DFT results

Pt5AgP (P4/mmm) | PBEsol+SOC | relative increase in electrical resistivity with temperature at room temperature: 0.35 % per K | 77 K resistivity: 5.2 uOhm cm | resistivity of a 8 nm nanowire along the most favorable of the three axes at room temperature: 39 uOhm cm | electronic mean free path λ at room temperature weighted by contribution to the current: 5.0 nm | transport relaxation time τ$_{tr}$ (Drude model, 300 K): 9.3 fs | Wiedemann–Franz electronic thermal conductivity at room temperature: 27 W/m-K
cubic ZnIn$_5$S$_8$ (F$\bar{4}$3m) | DFT (r2SCAN) | relative increase in electrical resistivity with temperature at room temperature: 0.37 % per K | 77 K resistivity: 11 uOhm cm | resistivity of a 8 nm nanowire along the most favorable of the three axes at room temperature: 100 uOhm cm | electronic mean free path λ at room temperature weighted by contribution to the current: 5.2 nm | transport relaxation time τ$_{tr}$ (Drude model, 300 K): 8.1 fs | Wiedemann–Franz electronic thermal conductivity at room temperature: 10 W/m-K